Simulation summary

* Hf4TaNbSe6Te6 [#1]: PET-OMat-S (machine-learned potential) (remark: doubtful: it includes the strain energy of another functional's geometry) formation enthalpy -0.89 eV atom⁻¹
* Pb6SnSTe6 [#160]: WC (remark: doubtful: it includes the strain energy of another functional's geometry) formation enthalpy -0.42 eV atom⁻¹
* Co5Fe2 [#12]: N12 (remark: doubtful: it includes the strain energy of another functional's geometry) formation enthalpy 0.04 eV atom⁻¹
* Sn6Cd2TeSe7 [#139]: r²SCAN formation enthalpy -0.43 eV atom⁻¹
* ZrIrSi [P-62m]: r²SCAN+SOC formation enthalpy -1.16 eV atom⁻¹
* FeAlGe [#107]: MS1 formation enthalpy -0.22 eV atom⁻¹
* Cs3Na6SbAs2O12 [I222]: SevenNet-0 (machine-learned potential) formation enthalpy -1.68 eV atom⁻¹
* Ca2ZnO3 [#164]: vdW-DF-C09 formation enthalpy -2.72 eV atom⁻¹
* Pt10SnPb [#47]: DFT-LDA (remark: doubtful: it includes the strain energy of another functional's geometry) formation enthalpy -0.08 eV atom⁻¹
* In2AuSb [Amm2]: WC (remark: doubtful: it includes the strain energy of another functional's geometry) formation enthalpy -0.08 eV atom⁻¹
* CaAgAs [P-6m2]: GGA-PBEsol formation enthalpy -0.74 eV atom⁻¹
* BaPt3B [#99]: GGA-PBEsol formation enthalpy -0.47 eV atom⁻¹
* ordered Ge0.5Sn0.5O2 [#5]: DFT-LDA (remark: doubtful: it includes the strain energy of another functional's geometry) formation enthalpy -1.66 eV atom⁻¹
* CeAsSb [#129]: GGA-PBEsol formation enthalpy -0.94 eV atom⁻¹
* LaY3Zn3Ga [#160], 25% unlike-species pairs, R3m ordering: r²SCAN formation enthalpy -0.45 eV atom⁻¹
* TaCu2Al [P63/mmc]: PET-OMat-S (machine-learned potential) formation enthalpy -0.03 eV atom⁻¹
* ordered Si0.5Ge0.4Sn0.1 [#44]: r²SCAN formation enthalpy 0.06 eV atom⁻¹
* In2SnN [#194]: GGA-PBEsol formation enthalpy 0.20 eV atom⁻¹
* ThTeF2 [#59]: SevenNet-0 (machine-learned potential) formation enthalpy -2.90 eV atom⁻¹
* LaIrSbO6 [#163]: MS1 (remark: doubtful: it includes the strain energy of another functional's geometry) formation enthalpy -1.86 eV atom⁻¹
* ordered Ga0.8Al0.2As [#82]: MACE-MPA-0 (machine-learned potential) formation enthalpy -0.38 eV atom⁻¹
* Mg2Zn3S4Se [#119]: PET-OMat-S (machine-learned potential) formation enthalpy -1.01 eV atom⁻¹
* AgPt2CoAl4 [#65]: HSE (remark: doubtful: it includes the strain energy of another functional's geometry) formation enthalpy -0.61 eV atom⁻¹
* U2Cu2In [#127]: HSE (remark: not the ground state; doubtful: it includes the strain energy of another functional's geometry) formation enthalpy 0.01 eV atom⁻¹
* gold(III) bromide [#14]: rev-vdW-DF2 formation enthalpy -0.36 eV atom⁻¹ [experimental value: formation enthalpy = -53.26 kJ/mol (298 K)]
* WCoSi [#216]: r²SCAN+rVV10 formation enthalpy -0.01 eV atom⁻¹
* Mn2PtCu8 [#12]: r²SCAN (remark: not the ground state) formation enthalpy -0.06 eV atom⁻¹
* TiW5Al2 [#115]: SevenNet-l3i5 (machine-learned potential) formation enthalpy -0.15 eV atom⁻¹
* InAl3SbAs3 [P3m1]: MS-B86bl formation enthalpy -0.35 eV atom⁻¹
* HfIr8 [#139]: SG4 formation enthalpy -0.25 eV atom⁻¹
* full-Heusler ZrCo2Ga [#225]: DFT-LDA (remark: doubtful: it includes the strain energy of another functional's geometry) formation enthalpy -0.52 eV atom⁻¹
* LuLa3O [#221]: MACE-MPA-0 (machine-learned potential) formation enthalpy -1.20 eV atom⁻¹